Simulation summary

TaNbC2 (P-1); r2SCAN meta-GGA; lattice parameter along the a axis 3.163 Å; b 5.476 Å; cell parameter along the c axis 10.48 Å
Rh7Pt5 (C2/m, monoclinic), Au_{Rh} (next to 5 Pt and 7 Rh), site fraction 1/21; DFT (PBEsol); lattice parameter along the a axis 11.55 Å; b 3.838 Å; cell parameter along the c axis 8.615 Å; average nearest-neighbor distance at the 12-coordinate dopant site 2.745 Å; ΔV_atom/V_atom 0.678 %
KFeAgF6 (C2, monoclinic); HSE06 hybrid DFT; lattice parameter along the a axis 5.833 Å; b 9.518 Å; cell parameter along the c axis 5.570 Å; mass density 3.405 g/cm3; avg. NN distance rNN 2.037 Å; cell angle beta (conventional cell) 92.19 deg
AgBC4N4 (P-43m, cubic), Mo_{Ag}, site fraction 1/4; r2SCAN meta-GGA; lattice parameter along the a axis 5.668 Å; average nearest-neighbor distance at the 4-coordinate dopant site 1.979 Å; ΔV_atom/V_atom -3.905 %
Hf4Ti4C5 (R3m, rhombohedral), Cl_{C} (site 3 of 3), site fraction 1/10; r2SCAN meta-GGA; lattice parameter along the a axis 6.392 Å; cell parameter along the c axis 15.80 Å; average nearest-neighbor distance at the 6-coordinate dopant site 2.445 Å; ΔV_atom/V_atom 3.383 %
Sc4AsSbBi2 (P2/m, monoclinic), S_{Sb}, site fraction 1/4; r2SCAN meta-GGA; lattice parameter along the a axis 7.084 Å; b 4.083 Å; cell parameter along the c axis 7.165 Å; average nearest-neighbor distance at the 6-coordinate dopant site 2.769 Å; ΔV_atom/V_atom -2.059 %
C15 ZrCo2, Hf_{Zr}, site fraction 1/8; r2SCAN meta-GGA; lattice parameter along the a axis 6.833 Å; average nearest-neighbor distance at the 16-coordinate dopant site 2.855 Å; ΔV_atom/V_atom -0.265 %
Sc12GaAl3 (P4/mmm, tetragonal); DFT (PBEsol); lattice parameter along the a axis 4.362 Å; cell parameter along the c axis 17.44 Å